Computed values

Formula, Symmetry, System, Functional, Density of states within about 0.2 eV of the Fermi level [states/eV per atom], Mean Fermi velocity [10⁵ m/s]
orthorhombic Mo2NiPt, "Pmm2, No. 25", at 2 GPa, SOGGA11, 0.839, 3.244